DFT results

In2SbGaAlAs5 [Cm] by r2SCAN meta-GGA -> atomic volume 26.8 A^3/atom
PtNiTe4 [P2/m] by r2SCAN+D3(BJ) -> atomic volume 23.7 A^3/atom
W2MoSi [Ama2] by DFT (PBEsol) -> atomic volume 14.6 A^3/atom
W2Ru5Cu [Amm2] by PET-OMAD-S (machine-learned potential) -> atomic volume 13.6 A^3/atom